With harmonic transition-state theory on optB88-vdW//rev-vdW-DF2, we obtain for the reaction TiCpCl* → TiCl* + (Cp)* on Si-terminated C54-TiSi2(111) (remark: the same calculation in rev-vdW-DF2 missed its lab check on barriers; the saddle is mainly another motion than the bond's breaking) a log10 of the forward rate constant in s⁻¹ (200 °C) of 0.4, a log10 of the forward rate constant in s⁻¹ (300 °C) of 2.7 and a log10 of the forward rate constant in s⁻¹ (400 °C) of 4.3. With harmonic transition-state theory on RPBE//rev-vdW-DF2, we obtain for the reaction MoOI3* → MoOI2* + I* on Si-terminated hexagonal MoSi2(10-11) (remark: the surface itself rearranges) a log10 of the forward rate constant in s⁻¹ (200 °C) of 12.4, a log10 of the forward rate constant in s⁻¹ (300 °C) of 12.4, a log10 of the forward rate constant in s⁻¹ (400 °C) of 12.4 and a log10 of the backward rate constant in s⁻¹ (300 °C, per site at unit coverages) of 4.9. With harmonic transition-state theory on rev-vdW-DF2, we obtain for the reaction Si3H8* → SiH3SiHSiH3* + H* on Si-terminated tetragonal WSi2(112) (remark: this method missed its lab check on barriers) a log10 of the forward rate constant in s⁻¹ (200 °C) of 9.5, a log10 of the forward rate constant in s⁻¹ (300 °C) of 9.9, a log10 of the forward rate constant in s⁻¹ (400 °C) of 10.3, a log10 of the backward rate constant in s⁻¹ (300 °C, per site at unit coverages) of -1.1 and a log10 of the reaction probability per collision from the gas (300 °C) of -2.1. With harmonic transition-state theory on RPBE//rev-vdW-DF2, we obtain for the reaction CH2CHCH2* + O* → CH2CHCH* + OH* on Rh(111) a log10 of the forward rate constant in s⁻¹ (200 °C, per site at unit coverages) of -3.0, a log10 of the forward rate constant in s⁻¹ (300 °C, per site at unit coverages) of -0.2, a log10 of the forward rate constant in s⁻¹ (400 °C, per site at unit coverages) of 1.7 and a log10 of the backward rate constant in s⁻¹ (300 °C, per site at unit coverages) of 3.7. With harmonic transition-state theory on rev-vdW-DF2, we obtain for the elementary step CH3C* → CH2C* + H* at the Si/Ti-terminated (0001) surface of Ti5Si3 (remark: this method missed its lab check on barriers; the program warned about an electronic state; the barrier may be too low, as DFT didn't follow the whole path) a log10 of the forward rate constant in s⁻¹ (200 °C) of 5.9, a log10 of the forward rate constant in s⁻¹ (300 °C) of 7.2, a log10 of the forward rate constant in s⁻¹ (400 °C) of 8.1 and a log10 of the backward rate constant in s⁻¹ (300 °C, per site at unit coverages) of -0.4. Calculations on the reaction RuO(PhEt)* → RuO* + PhEt* on Ru(10-15) (PhEt: ethylbenzene) with harmonic transition-state theory on RPBE//rev-vdW-DF2 (remark: the barrier may be too low, as DFT didn't follow the whole path) yield a log10 of the forward rate constant in s⁻¹ (200 °C) of 9.6, a log10 of the forward rate constant in s⁻¹ (300 °C) of 10.2, a log10 of the forward rate constant in s⁻¹ (400 °C) of 10.6 and a log10 of the backward rate constant in s⁻¹ (300 °C, per site at unit coverages) of 6.5. Calculations on *Ta(CH3)3Cl2 → *Ta(CH2)(CH3)2Cl2 + *H on TaSi2(10-12) (Si-terminated) with harmonic transition-state theory on r2SCAN+rVV10//rev-vdW-DF2 (remark: the same calculation in rev-vdW-DF2 missed its lab check on barriers; the barrier may be too low, as DFT didn't follow the whole path) yield a log10 of the forward rate constant in s⁻¹ (200 °C) of 8.3, a log10 of the forward rate constant in s⁻¹ (300 °C) of 9.2, a log10 of the forward rate constant in s⁻¹ (400 °C) of 9.8, a log10 of the backward rate constant in s⁻¹ (300 °C, per site at unit coverages) of 0.5 and a log10 of the reaction probability per collision from the gas (300 °C) of -2.0. With harmonic transition-state theory on r2SCAN+rVV10//rev-vdW-DF2, we obtain for the formation of Co* and cyclo[C(CHCH3)CHCHCHCH]* from Co(cyclo[C(CHCH3)CHCHCHCH])* on the CoSi2(111) surface terminated by Si atoms (remark: the same calculation in rev-vdW-DF2 missed its lab check on barriers; the program warned about an electronic state) a log10 of the forward rate constant in s⁻¹ (200 °C) of -0.9, a log10 of the forward rate constant in s⁻¹ (300 °C) of 1.5, a log10 of the forward rate constant in s⁻¹ (400 °C) of 3.2 and a log10 of the backward rate constant in s⁻¹ (300 °C, per site at unit coverages) of 6.9.